First-principles data

compound; symmetry; system; theory; density of states within about 0.4 eV of the Fermi energy [states/eV per atom]
Ag3AlCa2Sn4; P-4m2; neutral silver vacancy (V_Ag) (5-fold site), 30-atom cell; r²SCAN; 0.260
D022 NbPd3; I4/mmm; Ge substituting for Pd (site 1 of 2), 3.7% Ge; MS-B86bl; 0.477
SrCaAuAl; Amm2; -; HISS; 0.619
B2 RuAl; Pm-3m; Sb substituting for Al, 6.25% Sb; v2-sregTM; 0.711